dissociation of adsorbed CH3C(CH2)CH2 into CH3C(CH)CH2* and H* on Al-terminated Al3Ta(110) / harmonic transition-state theory on r²SCAN+rVV10//rev-vdW-DF2 (remark: the same calculation in rev-vdW-DF2 missed its lab check on barriers; a lower minimum than the products' lies just after the saddle) / log10(k_rev/s⁻¹) at 300 °C, per site at unit coverages: 11.8
reaction Hf(N(CH3)2)3(NH2)* → Hf(N(CH3)2)3* + NH2* on Hf/N-terminated HfN(100) / harmonic transition-state theory on optB88-vdW//rev-vdW-DF2 (remark: the same calculation in rev-vdW-DF2 missed its lab check on barriers; the program warned about an electronic state) / log10(k_rev/s⁻¹) at 300 °C, per site at unit coverages: 10.0
the reaction Mo((CH3)3CN)2(N(CH3)2)2* → Mo((CH3)3CN)(N(CH3)2)2* + (CH3)3CN* on Mo(110) precovered with 9.1 O per nm², 1.75 nm² cell / harmonic transition-state theory on rev-vdW-DF2 (remark: this method missed its lab check on clean surfaces' barriers) / log10(k_rev/s⁻¹) at 300 °C, per site at unit coverages: -13.2 / log10(reaction probability per collision from the gas) at 300 °C, site blocking by the layer ignored: 0.0
dissociation of adsorbed WOF2 into WF2* and O* on Si-terminated t-WSi2(112) (tetragonal) / harmonic transition-state theory on RPBE//rev-vdW-DF2 (remark: the surface itself rearranges) / log10(k_rev/s⁻¹) at 300 °C, per site at unit coverages: 2.5